Calculated properties

Crystal & Method & Remark & Interfacial work of adhesion (bounded above by 2γ of the metal) [J/m²] \\
\hline
Bi (0001) on top of Pt$_2$Si (112) (ThH2 type) & r2SCAN+rVV10 & - & 0.73 \\
Sb (0001) on top of Ru-terminated RuSi (111) (caesium chloride type) & r2SCAN+rVV10 & - & 0.43 \\
Au (111) on top of TiSi-terminated Ti$_5$Si$_3$ (0001) (Mn5Si3 type) & r2SCAN+rVV10 & this method failed its lab check & 2.15 \\
Bi (0001) on top of MoN (0001) (δ-MoN type) & r2SCAN+rVV10 & - & 0.49 \\
Au (111) on top of Mo-terminated MoB$_2$ (0001) (rhombohedral MoB$_2$ type) & r2SCAN+rVV10 & - & 2.78 \\
Sb (0001) on top of Sc-terminated ScB$_2$ (11$\bar{2}$1) (aluminium diboride type) & r2SCAN+rVV10 & - & 0.70 \\
Zn(0001) on NbSi2(11−21) (C40 structure) & r2SCAN+rVV10 & - & 1.48 \\
Zn (0001) on top of Al-terminated Ti$_3$AlC$_2$ (0001) (312 MAX type) & r2SCAN+rVV10 & - & 1.32 \\
Sr (111) on top of Hf-terminated HfB$_2$ (0001) (aluminium diboride type) & r2SCAN+rVV10 & - & 0.97 \\